TiW₂Se₃Te₃, 2D sheet | PBE (remark: doubtful) | vacuum work function 4.83 eV
MnZnPCl (R3m), 2D sheet, 2-layer stack | LDA (remark: not the ground state; doubtful) | vacuum work function 5.11 eV
ZrTiC₂ (Pmmn), (010) slab, t_film = 9.0 Å | r2SCAN | vacuum work function 4.11 eV
AuCu₃Sn₄ (C2/m), (010) slab, t_film = 4.2 Å | PBEsol | vacuum work function 4.49 eV
tetragonal WSi₂ (I4/mmm), (100) slab, t_film = 9.7 Å | WC | vacuum work function 4.96 eV; vs observed: WSi2 (I4/mmm): work function = 4.7 eV (300 K)
NbReSi₄ (C2/m), (100) slab, t_film = 15.9 Å | PBE | vacuum work function 5.08 eV
Ti2MoSi6 (C222), (001) surface, 12.9 Å film | r2SCAN | vacuum work function 3.67 eV
WP (P6̄m2), (112̄0) slab, t_film = 11.2 Å | PBEsol | vacuum work function 4.76 eV
rock-salt AlAs (Fm-3m), (001) surface, 15.8 Å film | PBE+D3(BJ) | vacuum work function 4.67 eV
full-Heusler VMn₂Si, (110) slab, t_film = 7.9 Å | PBE (remark: doubtful) | vacuum work function 4.49 eV
TaNbCN (P3m1), (112̄0) slab, t_film = 9.0 Å | r2SCAN | vacuum work function 4.23 eV
Ag, thin (001)-oriented layer, thickness: approx. 12 Å | LDA | vacuum work function 4.67 eV